DFT results

[optB88-vdW//r2SCAN+rVV10] clean TiN(100), reaction CH3O3S* → CH3O2S* + O* at a full inhibitor layer of methanesulfonic acid (bound by MeSO3H → CH3SO3* + ½ H2; 5.6 per nm²), 1.78 nm² cell (remark: r2SCAN+rVV10 missed its lab check on layers' densities and losses): ΔE‡ = 1.69 eV
[transition-state theory on rev-vdW-DF2//r2SCAN+rVV10] bare W(110), MoCl5 adsorbed on a full inhibitor layer of octylphosphonic acid (bound by OctPO3H2 → PC8H18O3* + ½ H2; 5.4 per nm²), 1.48 nm² cell, gas at 10 Pa (remark: not checked against measurements; each molecule is taken to wait as the bound ion; the adsorbed precursor is ionized, so this holds only at about one per cell; with estimated vibrations): lg θ_eq for molecular adsorption at 400 °C, with no reactions considered = -2.9
[r2SCAN+rVV10] amorphous HfO2 bearing 6.7 fluorine atoms per square nanometer, reaction [C4H9S]* + MoO2Cl2 → Cl* + [C4H9S]MoO2Cl at a full inhibitor layer of butanethiol (bound by BuSH + F* → C4H9S* + HF; 4.2 per nm²), less one molecule per cell,, 1.19 nm² cell (remark: not checked against measurements; one patch of a glass that a learned potential made; other bonds change too; the slab has a lower form): energy change of reaction from isolated reactants to adsorbed products = -0.85 eV, reaction energy from the separated reactants to the separated products = 0.32 eV
[transition-state theory on r2SCAN+rVV10] amorphous SiO2 film surface with an areal OH density of 4.1/nm², reaction O-H* + Ru(EtCp)2 → O-Ru(EtCp)* + EtCpH (Ru(EtCp)2 = bis(ethylcyclopentadienyl)ruthenium) at a full inhibitor layer of (diethylamino)trimethylsilane (bound by SiMe3(NEt2) + H* → SiC3H9* + C4H11N; 2.8 per nm²), less one molecule per cell,, 1.45 nm² cell, gas at 10 Pa (remark: not checked against measurements; one patch of a glass that a learned potential made; the slab has a lower form; with estimated vibrations): log10 of the prefactor of desorption of the gaseous product in s⁻¹ at 250 °C = 20.5
[transition-state theory on optB88-vdW//r2SCAN+rVV10] bare Cu(111), bis(cyclopentadienyl)dimethylhafnium adsorbed on a full inhibitor layer of acetic acid (bound by AcOH → C2H3O2* + ½ H2; 6.7 per nm²), less one molecule per cell,, 1.48 nm² cell (remark: not checked against measurements; with estimated vibrations): decadic logarithm of the molecular desorption rate constant in s⁻¹ at 150 °C = 10.3, decadic logarithm of the molecular desorption rate constant in s⁻¹ at 250 °C = 11.7, decadic logarithm of the molecular desorption rate constant in s⁻¹ at 350 °C = 12.7
[transition-state theory on r2SCAN+rVV10] clean (0001) facet of Ru, reaction Ru(tmm)(CO)3 → Ru(tmm)(CO)3* (between the inhibitors; Ru(tmm)(CO)3 = tricarbonyl(trimethylenemethane)ruthenium) at a full inhibitor layer of (tert-butyl)(dimethylamino)dimethylsilane (bound by SiMe2(tBu)(NMe2) → SiC8H20N* + ½ H2; 1.9 per nm²), 1.57 nm² cell, gas at 10 Pa (remark: not checked against measurements; from a constrained structure, not a true saddle; the inhibitors move aside, over an unknown barrier; the top may be a constrained point on the way into the layer; with estimated vibrations): log10 of the net rate per site in s⁻¹ at 150 °C, ignoring competing reactions = -12.6, log10 of the net rate per site in s⁻¹ at 250 °C, ignoring competing reactions = -10.5, log10 of the net rate per site in s⁻¹ at 350 °C, ignoring competing reactions = -9.1